Calculations on Bi₄Zr₃O₁₂ (space group I4/mmm) with HSE06+D3(BJ) yield a theoretical smallest valence-to-conduction band gap at the same k-point of 2.707 eV.
With MS-B86bl, we obtain for CdSc₂SnO₆ (space group R3) (in the MgSc₂SnO₆ lattice) a theoretical smallest valence-to-conduction band gap at the same k-point of 3.343 eV.
With HSE06, we obtain for BaPbTi₂O₆ (space group Amm2) (P = 20 GPa) a theoretical smallest valence-to-conduction band gap at the same k-point of 3.123 eV.
Calculations on n-decane (C₁₀H₂₂) (P = 1.5 GPa) with mBJ yield a theoretical smallest valence-to-conduction band gap at the same k-point of 9.229 eV.